When the (01-11) surface of LuCuSe2 (space group P3m1) is calculated with r2SCAN (remark: may be polar), the surface energy is 0.51 J/m².
When hexagonal InOF (indium oxyfluoride) (space group P6$_3$mc, hexagonal) is calculated with r²SCAN+rVV10, the density is 6.88 g/cm³, the energy above competing phases is 116 meV/atom and the cohesive energy is 4.37 eV/atom. When InOF (Fddd) is measured, the density is 6.6 g/cm³.
When tetragonal Li$_3$Ga$_3$N$_4$ (space group I-42m, tetragonal) is calculated with HSE06, the computed band gap is 3.21 eV.
When a (001)-oriented surface of monoclinic TlIn$_2$GaO$_4$(OH)$_4$ (space group P2$_1$, monoclinic) is calculated with HSE06, as a correction to r²SCAN+rVV10, the ionisation energy by HSE06 at the most stable face is 7.97 eV and the electron affinity by HSE06 is 5.03 eV.
We ran r2SCAN on Zr2AgH3 (space group P-3m1) and found that its shear modulus is 22 GPa and its Young's modulus is 62 GPa.
When a (100)-oriented surface of CuAu-I ordered In$_{0.5}$Ga$_{0.5}$As (space group P-4m2, tetragonal) is calculated with r2SCAN, the surface energy is 0.62 J/m².
We ran r2SCAN on trigonal Li$_2$Zr$_3$N$_4$ (space group P-3m1, trigonal) and found that its formation energy is -1.55 eV per atom.
We ran r2SCAN on a (22-1)-oriented surface of monoclinic NaBiS$_2$ (sodium bismuth sulfide) (space group C2/c, monoclinic) and found that its surface energy is 0.30 J/m².